Computed values

[PBE0-1/3] Cd4Zn2Se3STe2 (C2): computed band gap = 2.5 eV